According to r²SCAN, B4 magnesium sulfide has a density of 2.073 g/cm³, a mean distance to the nearest neighbour of 2.446 Å, a lattice constant a of 4.022 Å, a lattice constant c of 6.446 Å and a mean distance from the Mg site to its 4 nearest neighbours of 2.448 Å. Experimentally, MgS (cubic, Fm-3m) has a density of 2.68 g/cm³ (298 K). At the rev-vdW-DF2 level, boron antimonide (BSb) (space group P-6m2) shows a density of 4.775 g/cm³, a mean distance to the nearest neighbour of 2.151 Å, a lattice constant a of 3.726 Å and a mean distance from the Sb site to its 3 nearest neighbours of 2.151 Å.